r2SCAN+D3(BJ) gives a nanosheet of monoclinic Hf2Zr2VSe10 (C2/m, #12) (1 monolayer) a density of states within about 0.2 eV of the Fermi energy of 0.160 states/eV per atom, a spin polarization ratio near the Fermi energy of 58.17 % and a max. atomic spin moment m_s of 1.344 μB. DFT-PBEsol gives the (101) tetragonal Y2SiSe surface (I4_1/amd, #141) (10.3 Å thick) a density of states within about 0.2 eV of the Fermi energy of 0.230 states/eV per atom. DFT-r2SCAN gives the (110) monoclinic Co2Hf3Si4 surface (C2/m, #12) (10.7 Å thick) a density of states within about 0.2 eV of the Fermi energy of 0.570 states/eV per atom. DFT-HSE06 gives the (111) surface of Ni2Si (Fm-3m) (15.2 Å film) a density of states within about 0.2 eV of the Fermi energy of 0.397 states/eV per atom. DFT-r2SCAN predicts that the (100) tetragonal CrPd8 surface (I4/mmm, #139) (4.1 Å thick) (remark: not the ground state) has a density of states within about 0.2 eV of the Fermi energy of 1.436 states/eV per atom, a spin polarization ratio near the Fermi energy of 22.64 % and a max. atomic spin moment m_s of 3.369 μB. DFT-PBEsol gives a (110)-oriented slab of Mg2Rh (~11 Å thick, outermost Mg replaced by Al) a density of states within about 0.2 eV of the Fermi energy of 0.601 states/eV per atom. MGGAC gives the (100) tetragonal FePdP surface (P4/nmm, #129) (7.2 Å thick) a density of states within about 0.2 eV of the Fermi energy of 0.540 states/eV per atom and a max. atomic spin moment m_s of 2.801 μB. r2SCAN+SOC predicts that the (110) tetragonal ordered PdIn0.5Al0.5 surface (P4/mmm, #123) (13.0 Å thick) (remark: doubtful) has a density of states within about 0.2 eV of the Fermi energy of 0.338 states/eV per atom. DFT-r2SCAN predicts that the (101) surface of Ir2PdGa3 (P4/mmm) (8.4 Å film) has a density of states within about 0.2 eV of the Fermi energy of 0.370 states/eV per atom. r2SCAN+rVV10 predicts that the (100) tetragonal Ni7GaAs2 surface (I4/mmm, #139) (3.6 Å thick) (remark: doubtful: the cells may differ in a second way, such as a distortion that only some of them made, so their differences needn't come from the stated change) has a density of states within about 0.2 eV of the Fermi energy of 0.926 states/eV per atom. DFT-PBEsol predicts that the (110) surface of TiIr2In (P4/mmm) (6.3 Å film) has a density of states within about 0.2 eV of the Fermi energy of 0.887 states/eV per atom. DFT-PBEsol predicts that the (110) cubic Co2AlSi surface (Fm-3m, #225) (7.9 Å thick) has a density of states within about 0.2 eV of the Fermi energy of 0.531 states/eV per atom and a max. atomic spin moment m_s of 0.000 μB.